Relaxed structures from a DFT study of the reaction Si2H6(g) → SiH3* + SiH3* (dissociative adsorption; SiH3 goes to the In atom and SiH3 to the P atom) at two bonded surface atoms (bare In and bare P) on clean InP(111)A-2×2

They can include metastable forms and reference structures, such as a clean host or a free molecule. Learned potentials proposed many of the starting structures, and made any amorphous part.

A slab (H15In45P48Si2), relaxed in r2SCAN+rVV10 with the first 33 atoms held:
110
Lattice="14.4172 0 0 7.2086 12.4857 0 0 0 30" pbc="T T F"
H 7.209 0 6
H 3.604 2.081 6
H 10.813 2.081 6
H 14.417 4.162 6
H 3.604 6.243 6
H 10.813 6.243 6
H 7.209 8.324 6
H 10.813 10.405 6
H 18.022 10.405 6
P 0 0 7.43
P 7.209 0 7.43
P 3.604 2.081 7.43
P 10.813 2.081 7.43
P 7.209 4.162 7.43
P 14.417 4.162 7.43
P 3.604 6.243 7.43
P 10.813 6.243 7.43
P 7.209 8.324 7.43
P 14.417 8.324 7.43
P 10.813 10.405 7.43
P 18.022 10.405 7.43
In 2.403 0 8.28
In 9.611 0 8.28
In 6.007 2.081 8.28
In 13.216 2.081 8.28
In 2.403 4.162 8.28
In 9.611 4.162 8.28
In 6.007 6.243 8.28
In 13.216 6.243 8.28
In 9.611 8.324 8.28
In 16.82 8.324 8.28
In 6.007 10.405 8.28
In 13.216 10.405 8.28
P 2.458 0 10.834
P 9.607 0.001 10.8
P 5.975 2.034 10.835
P 13.186 2.133 10.835
P 2.403 4.163 10.799
P 9.67 4.166 10.833
P 13.184 6.195 10.836
P 5.978 6.295 10.837
P 9.609 8.328 10.8
P 16.878 8.321 10.834
P 20.392 10.357 10.836
P 13.185 10.456 10.835
In 12.034 0.003 11.631
In 1.19 2.063 11.633
In 8.398 2.106 11.625
In 4.828 4.165 11.635
In 8.398 6.226 11.633
In 15.605 6.262 11.634
In 12.035 8.326 11.635
In 8.395 10.426 11.633
In 15.606 10.381 11.627
In 4.803 0 11.813
In 12.015 4.163 11.815
In 4.805 8.324 11.816
P 12.001 0 14.188
P 8.416 2.08 14.178
P 15.623 2.093 14.188
P 4.792 4.163 14.192
P 15.623 6.235 14.189
P 8.415 6.255 14.189
P 12 8.326 14.192
P 8.415 10.396 14.188
P 15.624 10.41 14.18
P 4.799 0.002 14.336
P 12.012 4.162 14.339
P 19.222 8.325 14.342
In 14.416 0.001 15.006
In 7.207 4.164 15.011
In 14.415 8.325 15.01
In 7.25 0.003 15.101
In 10.788 2.043 15.133
In 3.58 2.119 15.142
In 14.458 4.163 15.134
In 17.998 6.207 15.136
In 10.789 6.28 15.137
In 7.252 8.326 15.137
In 10.789 10.369 15.141
In 17.996 10.443 15.133
P 14.416 0.003 17.609
P 7.208 4.167 17.611
P 14.416 8.325 17.611
P 7.511 0.004 17.664
P 10.66 1.821 17.718
P 3.45 2.342 17.724
P 14.718 4.163 17.72
P 17.87 5.986 17.724
P 10.662 6.505 17.723
P 7.509 8.328 17.723
P 10.659 10.146 17.724
P 17.868 10.668 17.721
In 2.584 0.001 17.791
In 5.916 1.928 17.805
In 13.123 2.24 17.786
In 9.789 4.163 17.79
In 13.124 6.086 17.79
In 5.915 6.405 17.792
In 17.001 8.326 17.793
In 20.332 10.251 17.786
In 13.126 10.561 17.806
H 6.088 1.682 20.357
H 8.503 1.77 20.407
H 13.323 10.795 20.378
H 15.741 10.754 20.406
Si 7.311 1.183 21.064
Si 14.543 11.321 21.069
H 7.221 1.695 22.458
H 14.474 10.818 22.468

A slab (H15In45P48Si2), relaxed in r2SCAN+rVV10 with the first 33 atoms held:
110
Lattice="14.4172 0 0 7.2086 12.4857 0 0 0 30" pbc="T T F"
H 7.209 0 6
H 3.604 2.081 6
H 10.813 2.081 6
H 14.417 4.162 6
H 3.604 6.243 6
H 10.813 6.243 6
H 7.209 8.324 6
H 10.813 10.405 6
H 18.022 10.405 6
P 0 0 7.43
P 7.209 0 7.43
P 3.604 2.081 7.43
P 10.813 2.081 7.43
P 7.209 4.162 7.43
P 14.417 4.162 7.43
P 3.604 6.243 7.43
P 10.813 6.243 7.43
P 7.209 8.324 7.43
P 14.417 8.324 7.43
P 10.813 10.405 7.43
P 18.022 10.405 7.43
In 2.403 0 8.28
In 9.611 0 8.28
In 6.007 2.081 8.28
In 13.216 2.081 8.28
In 2.403 4.162 8.28
In 9.611 4.162 8.28
In 6.007 6.243 8.28
In 13.216 6.243 8.28
In 9.611 8.324 8.28
In 16.82 8.324 8.28
In 6.007 10.405 8.28
In 13.216 10.405 8.28
P 2.46 -0.001 10.835
P 9.61 0 10.799
P 5.974 2.03 10.833
P 13.186 2.13 10.834
P 9.668 4.162 10.835
P 16.819 4.162 10.8
P 13.187 6.194 10.834
P 5.977 6.292 10.836
P 9.61 8.322 10.8
P 16.877 8.324 10.835
P 5.979 10.351 10.832
P 13.186 10.454 10.835
In 1.189 2.061 11.63
In 8.394 2.101 11.626
In 4.827 4.162 11.633
In 8.397 6.222 11.634
In 15.607 6.263 11.631
In 12.036 8.323 11.633
In 8.398 10.423 11.632
In 15.606 10.385 11.632
In 19.246 12.481 11.624
In 4.805 -0.001 11.815
In 12.015 4.164 11.811
In 4.805 8.323 11.815
P 8.409 2.072 14.18
P 15.622 2.09 14.187
P 4.793 4.161 14.189
P 15.624 6.234 14.188
P 8.414 6.252 14.192
P 12 8.321 14.188
P 8.416 10.392 14.188
P 15.622 10.413 14.189
P 19.213 12.479 14.177
P 4.805 -0.001 14.339
P 12.017 4.168 14.334
P 4.805 8.324 14.34
In 7.207 4.161 15.012
In 14.414 8.322 15.009
In 7.208 12.484 15.004
In 7.253 0 15.135
In 10.793 2.044 15.099
In 3.58 2.117 15.134
In 14.462 4.163 15.135
In 3.582 6.205 15.135
In 10.788 6.28 15.143
In 7.25 8.323 15.138
In 10.791 10.366 15.134
In 17.998 10.442 15.133
P 7.199 4.159 17.614
P 14.412 8.319 17.612
P 7.206 12.483 17.606
P 7.506 0 17.722
P 10.662 1.817 17.665
P 3.448 2.337 17.719
P 14.716 4.16 17.72
P 17.866 5.982 17.72
P 10.658 6.498 17.724
P 7.503 8.325 17.724
P 10.66 10.141 17.719
P 17.864 10.665 17.72
In 5.909 1.92 17.792
In 13.123 2.234 17.78
In 9.781 4.156 17.816
In 13.118 6.078 17.798
In 5.911 6.399 17.795
In 16.996 8.323 17.791
In 20.327 10.249 17.796
In 13.124 10.558 17.791
In 9.789 12.48 17.79
H 9.627 0.272 20.445
H 12.062 0.331 20.361
H 9.651 3.733 20.381
H 12.048 3.742 20.44
Si 10.851 0.823 21.068
Si 10.839 3.173 21.1
H 10.935 0.359 22.481
H 10.786 3.706 22.488

A slab (H15In45P48Si2), relaxed in r2SCAN+rVV10 with the first 33 atoms held:
110
Lattice="14.4172 0 0 7.2086 12.4857 0 0 0 30" pbc="T T F"
H 7.209 0 6
H 3.604 2.081 6
H 10.813 2.081 6
H 14.417 4.162 6
H 3.604 6.243 6
H 10.813 6.243 6
H 7.209 8.324 6
H 10.813 10.405 6
H 18.022 10.405 6
P 0 0 7.43
P 7.209 0 7.43
P 3.604 2.081 7.43
P 10.813 2.081 7.43
P 7.209 4.162 7.43
P 14.417 4.162 7.43
P 3.604 6.243 7.43
P 10.813 6.243 7.43
P 7.209 8.324 7.43
P 14.417 8.324 7.43
P 10.813 10.405 7.43
P 18.022 10.405 7.43
In 2.403 0 8.28
In 9.611 0 8.28
In 6.007 2.081 8.28
In 13.216 2.081 8.28
In 2.403 4.162 8.28
In 9.611 4.162 8.28
In 6.007 6.243 8.28
In 13.216 6.243 8.28
In 9.611 8.324 8.28
In 16.82 8.324 8.28
In 6.007 10.405 8.28
In 13.216 10.405 8.28
P 2.46 0 10.835
P 9.611 0 10.799
P 5.976 2.03 10.833
P 13.186 2.131 10.834
P 2.403 4.162 10.8
P 9.669 4.163 10.835
P 13.189 6.194 10.834
P 5.978 6.292 10.835
P 9.612 8.323 10.8
P 16.879 8.325 10.835
P 5.981 10.351 10.833
P 13.187 10.454 10.835
In 1.189 2.061 11.632
In 8.396 2.101 11.626
In 4.828 4.161 11.633
In 8.398 6.223 11.635
In 15.609 6.263 11.632
In 12.037 8.323 11.632
In 8.4 10.424 11.632
In 15.607 10.385 11.631
In 19.248 12.481 11.624
In 4.805 -0.001 11.814
In 12.016 4.164 11.811
In 4.806 8.322 11.815
P 1.206 2.091 14.188
P 8.411 2.072 14.18
P 4.794 4.16 14.189
P 15.627 6.234 14.188
P 8.415 6.253 14.192
P 12.002 8.321 14.187
P 8.418 10.394 14.189
P 15.623 10.414 14.188
P 19.215 12.478 14.178
P 4.806 0 14.338
P 12.017 4.168 14.334
P 4.806 8.324 14.34
In 7.209 4.162 15.011
In 14.415 8.322 15.008
In 7.208 12.484 15.008
In 7.252 0.001 15.132
In 10.794 2.043 15.101
In 3.581 2.117 15.134
In 14.463 4.164 15.135
In 3.584 6.204 15.135
In 10.79 6.28 15.143
In 7.251 8.325 15.137
In 10.794 10.365 15.134
In 17.998 10.442 15.135
P 14.415 -0.001 17.613
P 7.202 4.16 17.613
P 14.413 8.321 17.611
P 7.51 0.004 17.718
P 10.668 1.82 17.669
P 3.449 2.337 17.72
P 14.72 4.165 17.72
P 3.454 5.98 17.72
P 10.659 6.5 17.722
P 7.507 8.328 17.723
P 10.665 10.141 17.719
P 17.864 10.662 17.72
In 5.911 1.923 17.792
In 13.129 2.241 17.782
In 9.784 4.158 17.817
In 13.119 6.081 17.798
In 5.917 6.402 17.794
In 16.996 8.319 17.79
In 20.328 10.25 17.797
In 13.128 10.561 17.79
In 9.791 12.48 17.791
H 9.445 0.343 20.427
H 11.885 0.256 20.406
H 9.653 3.782 20.355
H 12.045 3.676 20.451
Si 10.686 0.822 21.077
Si 10.802 3.169 21.098
H 10.703 0.365 22.494
H 10.753 3.72 22.478
